Q: What does DD-PBE0 on HSE06 geometries give for a vacancy of Al in wurtzite AlN in P63mc (charge -1, spin 1, about Cs symmetry, nucleus: N with 4 Al at 1.89 to 1.93 Å, 2.88 Å from the atom with the most spin, mean of 3 alike)?
A: The ¹⁴N Fermi contact hyperfine constant is 1.93 MHz, the dipolar hyperfine coupling T of ¹⁴N (A∥ = A_iso + 2T) is 1.04 MHz, the ¹⁴N nuclear quadrupole coupling constant is 0.12 MHz and the Voronoi spin population of the atom is 0.035 electrons.

Q: What does PBEsol on HSE06 geometries give for O at an interstitial site in beta-Si3N4 (charge +1, spin 1/2, about C1 symmetry, nucleus: N with 3 Si at 1.71 to 1.75 Å, 2.7 Å from the atom with the most spin)?
A: The ¹⁴N Fermi contact hyperfine constant is 5.13 MHz, the dipolar hyperfine coupling T of ¹⁴N (A∥ = A_iso + 2T) is 2.56 MHz, the ¹⁴N nuclear quadrupole coupling constant is -1.98 MHz and the Voronoi spin population of the atom is 0.048 electrons.

Q: What does r²SCAN on HSE06 geometries give for Na on Ga's site in wurtzite GaN in P63mc (charge +1, spin 3/2, about C3v symmetry, nucleus: N with 3 Ga at 1.90 to 1.91 Å and 1 Na at 2.22 Å, 3.55 Å from the atom with the most spin) (remark: in a test radical the isotropic part was over 25% off the all-electron value)?
A: The ¹⁴N Fermi contact hyperfine constant is 7.30 MHz and the dipolar hyperfine coupling T of ¹⁴N (A∥ = A_iso + 2T) is 4.48 MHz.